r2SCAN+rVV10 run on Cd4HgSe5 in #119, +3% biaxial strain parallel to (100) finished: calculated lowest direct bandgap = 0.343 eV